r²SCAN run on fcc Sn finished: N(EF) with SOC = 0.51 per eV per atom
r2SCAN+rVV10 run on As2TeSe6 in C2/m finished: N(EF) with SOC = 0.43 per eV per atom
r2SCAN+rVV10 run on Ge2SbS3 in P2_1/m finished: N(EF) with SOC = 0.22 per eV per atom
r2SCAN+rVV10 run on TlCuSe in P4/nmm finished: N(EF) with SOC = 0.03 per eV per atom
r2SCAN+rVV10 run on CsCl-type SnTe finished: N(EF) with SOC = 0.75 per eV per atom